Calculations on YbHg2 (P6/mmm) with HSE (remark: doubtful: it includes the strain energy of another functional's geometry) yield an enthalpy of formation of -0.47 eV/atom.
With r²SCAN, we obtain for a copper-for-silver substitution in LaY$_{4}$Ag (No. 123) (substituted fraction x = 1/4) a DOS near E$_{F}$ (about ±0.4 eV) of 1.389 states/eV per atom.
With sX-LDA, we obtain for a Pt$_{4}$ZnAl$_{3}$(100) slab (No. 139) (slab thickness = 10.0 Å) an electron work function of 5.00 eV.
With r²SCAN, we obtain for NaLiTeF$_{6}$ (No. 149) a directional harmonic mean hole mass ⟨1/m$_{h}$*⟩⁻¹ of 1.906 m_0.
Calculations on a hafnium-for-vanadium substitution in tetragonal zircon BiVO$_{4}$ (25% Hf doping) with PBE0 yield a calculated largest energy gap near the Fermi level of 3.137 eV and a calculated HOMO-LUMO energy gap ΔE$_{HL}$ of 0.000 eV.
Calculations on an aluminum-for-cadmium substitution (site 1 of 3) in MgCd$_{3}$Hg$_{3}$S$_{7}$ (No. 1) (substituted fraction x = 1/6) with GGA-PBEsol yield a substitutional energy of -0.53 eV.
With r²SCAN, we obtain for a neutral Zn-on-Pt antisite in PtCu3Zn4 (Pmma) (32-atom cell) a DOS near E$_{F}$ (about ±0.4 eV) of 0.270 states/eV per atom.
Calculations on RuPd$_{3}$Si$_{2}$Ge$_{2}$ (No. 6) with HSE yield a calculated E$_{gap}$ of 0.00 eV.